Calculated properties

r2SCAN with HSE06 band edges predicts that Na on Zn's site in ZnInGaO4 (R3m) (remark: further charges may be stable) has an emission width at 300 K (electron capture at charge 0) of 0.49 eV.
r2SCAN with HSE06 band edges predicts that an O self-interstitial in orthorhombic rubidium neodymium molybdenum oxide (RbNdMo₂O₈) (Pbcn) has an emission width at 300 K (hole capture at charge -2) of 0.63 eV.